Simulation summary

formula	symmetry	case	method	ΔH_sol(Ti on Nb site) [eV]	enthalpy of solution of Ti substituting for Nb at the solubility limit [eV]	change in supercell volume on replacing one niobium atom with titanium [Å3]
Nb2CoN3	No. 189	Ti at infinite dilution	r2SCAN meta-GGA	-3.89	0.53	-2.6